{"compound": "YMg2P2", "space_group": "P-3m1", "method": "r²SCAN", "unscreened Drude ħω_p [eV]": 3.94, "unscreened plasma energy (minimum over polarisation directions) [eV]": 0.77, "energy of the lowest-lying plasmon [eV]": 15.52, "onset of interband transitions [eV]": 0.76, "percentage of solar radiation absorbed by an opaque slab [%]": 60, "T_vis of a 10 nm film [%]": 71}
{"compound": "BaNiIn", "space_group": "P2_1/m", "method": "r2SCAN+rVV10", "electric field gradient Vzz at Ba [×10²¹ V/m²]": -2.80, "asymmetry parameter of the electric field gradient at Ba": 0.61, "absolute value of the nuclear quadrupole coupling constant of barium [MHz]": 16.0, "maximum barium nuclear quadrupole resonance (NQR) frequency [MHz]": 8.48, "electric field gradient Vzz at Ni [×10²¹ V/m²]": 4.19, "asymmetry parameter of the electric field gradient at Ni": 0.34}
{"compound": "K2PaU2S6", "space_group": "C2/m", "method": "r2SCAN+rVV10", "magnetisation μ0M [T]": 0.26}
{"compound": "Ca2NiAuN", "space_group": "P4/mmm", "method": "r²SCAN", "ε2^inter(0.5 eV)": 40, "ε2^inter(0.75 eV)": 24, "ε2^inter(1 eV)": 13, "ε2^inter(1.25 eV)": 10, "ε2^inter(1.5 eV)": 11, "ε2^inter(2 eV)": 12}